DFT results

compound, symmetry, functional, longest Mo bond length in the first coordination shell [Å]
W2MoSi6, "C222, orthorhombic", DFT-PBEsol, 2.671